DFT results

r²SCAN+rVV10 run on silanol-terminated α-cristobalite SiO2(101) (4.9 single silanols/nm²) with 0.6 OH/nm² replaced by Cl, periodic surface cell, 1.63 nm² in area finished: number of cleaved back bonds in the supercell = 0.0
r²SCAN+rVV10 run on (2×2) phase of oxygen on Ru(0001) (0.25 monolayer, threefold hcp sites) after fluorine adsorption to a coverage of 11.9 atoms nm⁻², periodic surface cell, 1.01 nm² in area (remark: a rebuilt layer, which a real surface needn't reach) finished: number of cleaved back bonds in the supercell = 11
r²SCAN+rVV10 run on initially bare MgO(100) surface at HF coverage of 8.5 nm⁻², periodic surface cell, 1.41 nm² in area (remark: a rebuilt layer, which a real surface needn't reach) finished: number of cleaved back bonds in the supercell = 26
r²SCAN+rVV10 run on initially bare Al(110), after adsorbing 17.8 H per nm², 0.90 nm² cell (remark: a rebuilt layer, which a real surface needn't reach) finished: number of cleaved back bonds in the supercell = 27
r²SCAN+rVV10 run on hydroxylated anatase TiO2(001), with 4.7 terminal OH per nm², after adsorbing 6.2 HCl per nm², 1.28 nm² cell finished: number of cleaved back bonds in the supercell = 0.0
r²SCAN+rVV10 run on Mo(110)-(2×1)-O (0.5 ML, threefold hollow sites) after adsorption of 21.5 F atoms/nm², periodic surface cell, 1.12 nm² in area (remark: a rebuilt layer, which a real surface needn't reach) finished: number of cleaved back bonds in the supercell = 28
r²SCAN+rVV10 run on rearranged, initially bare monoclinic HfO2(001) surface in which 0.9 O atoms per nm² have each been replaced by 2 F, periodic surface cell, 1.05 nm² in area (remark: a rebuilt layer, which a real surface needn't reach) finished: number of cleaved back bonds in the supercell = 1
r²SCAN+rVV10 run on initially bare AlN(10-10), after adsorbing 2.2 F per nm², 0.93 nm² cell finished: number of cleaved back bonds in the supercell = 0.0
r²SCAN+rVV10 run on Si(110), each top Si atom capped by one H, after adsorption of 3.2 H nm⁻², periodic surface cell, 1.25 nm² in area (remark: a rebuilt layer, which a real surface needn't reach) finished: number of cleaved back bonds in the supercell = 3
r²SCAN+rVV10 run on initially bare GaN(10-10), after adsorbing 6.1 HF per nm², 0.99 nm² cell finished: number of cleaved back bonds in the supercell = 0.0
r²SCAN+rVV10 run on initially bare Ge(100), with buckled dimers (p(2×2)), after adsorbing 3.1 HCl per nm², 1.28 nm² cell finished: number of cleaved back bonds in the supercell = 0.0
r²SCAN+rVV10 run on initially bare bixbyite In2O3(111), after replacing 10.1 O per nm² by S, periodic surface cell, 1.78 nm² in area (remark: a rebuilt layer, which a real surface needn't reach) finished: number of cleaved back bonds in the supercell = 1
r²SCAN+rVV10 run on a rearranged form of amorphous InGaZnO4 with OH, after adsorbing 3.4 HCl per nm², 1.16 nm² cell (remark: a rebuilt layer, which a real surface needn't reach; one patch of a glass that a learned potential made) finished: number of cleaved back bonds in the supercell = 4
r²SCAN+rVV10 run on (0001) surface of α-Al2O3 with 5.1 HF per nm² adsorbed on the clean surface, periodic surface cell, 1.37 nm² in area (remark: a rebuilt layer, which a real surface needn't reach) finished: number of cleaved back bonds in the supercell = 4
r²SCAN+rVV10 run on initially bare wurtzite-structure ZnO(10-10) in which each of 4.5 O per nm² has been replaced by 2 Cl, periodic surface cell, 1.34 nm² in area (remark: a rebuilt layer, which a real surface needn't reach) finished: number of cleaved back bonds in the supercell = 1
r²SCAN+rVV10 run on Br adsorbed on clean Ag(100), coverage 12.0 nm⁻², periodic surface cell, 1.33 nm² in area (remark: a rebuilt layer, which a real surface needn't reach) finished: number of cleaved back bonds in the supercell = 57